Compound, Case, Functional, Remark, Result
aqueous [Ge(HO2)(OH)4]⁻, "trigonal bipyramidal, singlet, ligand bound by 1 O, protonated at O; ligand, in any protonation state: peroxide", B3LYP-D4/C-PCM with 12 explicit outer waters, -, average Ge–O(ligand) bond length 2.008 angstrom; mean Ge–O(hydroxo) distance 1.825 angstrom; number of solute–outer water hydrogen bonds with the solute as donor 4; count of accepted hydrogen bonds from outer-sphere water 8
polar Pca2₁ phase of Hf0.5Zr0.5O2 with 3.12 cat.% Ca and compensating vacancies on 1.56% of O sites, "clamped to the polar phase's (001) plane at 0% biaxial strain, in its own lowest orientation, one quasi-random Zr16Hf15CaO63 cell", r2SCAN+rVV10, -, "volume/cation 33.68 Å3; average in-plane stress (positive = tensile, negative = compressive) 0.0 GPa"
gaseous Al(iPr)2, name: diisopropylaluminium, B2GP-PLYP-D3(BJ)//ωB97X-D3(BJ), -, adiabatic IP 5.89 eV
individual Ti atom on a free-standing 1H-TaS2 membrane with a single-atom Ta vacancy, where it lands, rev-vdW-DF2, the same calculation in r2SCAN+rVV10 missed its lab check, vertical distance from the sheet midplane 0.00 angstrom